Computed values

| Compound | Symmetry | System | Method | Remark | Result |
|---|---|---|---|---|---|
| Nb4WC5 (niobium tungsten carbide) | R-3m | - | DFT-PBE | - | V/N 11.1 A^3/atom |
| HfN | P63/mmc | +1.2% uniaxial strain along [0001] | DFT-PBE | without LO-TO splitting | highest phonon wavenumber at q = 0 (without LO–TO splitting) 622 cm⁻¹ |
| Al2AsP | R3m | (0001) biaxial strain, ε = +4.5% | DFT-PBEsol | - | total energy per atom referenced to zero strain 43.17 meV atom⁻¹; average in-plane stress (σxx + σyy)/2 (tensile > 0) 6.692 GPa |
| TiS2 | P-3m1 | +2% biaxial strain in the (0001) plane | PBE+D3(BJ) | - | out-of-plane strain normal to (0001) -0.763 % |
| BCFeY | P4mm | - | MACE-MPA-0 (machine-learned potential) | - | lowest optical-branch frequency at the BZ center (negative for an imaginary mode) 45.74 cm⁻¹ |
| intermetallic TaAg | P4/nmm | shear strain of +1.5% between the [110] and [001] directions | DFT (r2SCAN) | - | DOS within ~0.2 eV of EF 0.774 states/eV per atom; ⟨vF⟩ 4.385 10⁵ m/s; total energy per atom referenced to zero strain 0.956 meV atom⁻¹; shear stress σs 1.173 GPa |
| MoSe3TeW | P3m1 | under uniaxial strain of -1.6% in the [0001] direction | PET-OMAD-S+D3(BJ) (machine-learned potential) | - | total energy per atom referenced to zero strain 1.376 meV atom⁻¹; uniaxial stress (tension positive) -1.508 GPa |
| K3MnSn2O7 (potassium manganese tin oxide) | C2/c | - | PBE+U | - | a 8.374 Å; lattice parameter b 19.26 Å; length of lattice vector c 7.290 Å; ∠(a, c) of the conventional cell 119.7 ° |
| AsGa2In2Sb3 | R3m | - | MACE-MPA-0+D3(BJ) (machine-learned potential) | - | lowest optical-branch frequency at the BZ center (negative for an imaginary mode) 32.05 cm⁻¹ |
| MoReS2Se2 | - | freestanding sheet | DFT-PBE | - | DOS within ~0.2 eV of EF 0.519 states/eV per atom |
| Ge2SiSn | R3m | - | PET-OMat-S (machine-learned potential) | without LO-TO splitting | highest phonon wavenumber at q = 0 (without LO–TO splitting) 365 cm⁻¹ |
| CGe2Si2Ta | Cm | - | RPBE | doubtful: it includes the strain energy of another functional's geometry | formation energy per atom 0.34 eV atom⁻¹ |